Simulation summary

TASK predicts that O interstitial near the amorphous HfO2/amorphous InGa3Zn2O8 interface (amorphous HfO2 layer, 0.7 Å away from interface 1, bonded to 2 oxygen when the charge is +2, and to 2 hafnium and 2 zinc when it is -2) (remark: one site in one model; a metastable level in HSE06; the glass itself may hold the carrier; includes a wider rearrangement of the stack; the same calculation in HSE06 missed its lab check) has an ε(-1/-2) − E_VBM, a-InGa3Zn2O8 of 0.68 eV.